Calculated properties

An O atom (bonded to 2 In, 1 Ga and 1 Zn; to 1 In, 1 Ga and 1 Zn without the defect; 3.53 Å from the defect) at an O vacancy with one H 2.5 Å away (charge -1; as H on metal; the missing O was bonded to 1 In and 2 Zn; the metals nearest to the vacant site are Zn at 1.2 Å, In at 1.9 Å, Zn at 2.8 Å, Ga at 3.1 Å and Ga at 3.4 Å) in amorphous InGaZnO4 with a low mass density of 5.24 g cm⁻³ was studied in HSE06 on r2SCAN geometries (remark: such values missed their lab check; a learned potential made the glass; metals trap two of the electrons, and in HSE06 such forms are almost never as stable as charge +1; the sign means little, as η is near 1), where its electric quadrupole coupling constant C_Q of the O-17 nucleus equals 2.45 MHz. Within PBE0-D3(BJ)//ωB97X-D3(BJ), the gas-phase ligand exchange Al(CH3)2Cl + Al(N(CH3)2)3 → Al(N(CH3)2)(CH3)2 + Al(N(CH3)2)2Cl (remark: not checked against measurements) is found to have a ΔH_r(T = 298 K) of -7.6 kJ/mol. Within rev-vdW-DF2//r2SCAN+rVV10, the reaction Cd* + F* + HCOOH(g) → Cd(HCOO)* + HF(g) at a top Cd atom (originally bonded to 7 F) on CdF2(111) slab (1.50 nm² surface cell) (remark: not checked against measurements; a state may be metastable) is found to have a ligand-uptake reaction energy of -0.19 eV. the gas-phase dissociative ionization e⁻ + TeMe(NHtBu) → Te(NHtBu)⁺ + CH3 + 2 e⁻ was studied in CCSD(T)//ωB97X-D3(BJ) (remark: not checked against measurements; a ground state's spin is unsure), where its thermochemical reaction threshold ΔE(0 K) equals 9.55 eV.